Task: estimate the MACE-MPA-0 (machine-learned potential) result for MgZn2O3 in Cm, #8.
Answer: E − E(Cmc21 order, 33% unlike pairs) -2.355 meV per atom